Calculated properties

With DFT-PBE, we obtain for Sr2TiBiO6 (P4/mmm) (on the lattice of Sr2TiNbO6) a mean distance to the nearest neighbour of 2.101 Å and a mean distance from the Bi site to its 6 nearest neighbours of 2.048 Å.
Calculations on CdVO3 (Pnma) with PBE+U yield a largest spin moment on one atom of 1.040 μB.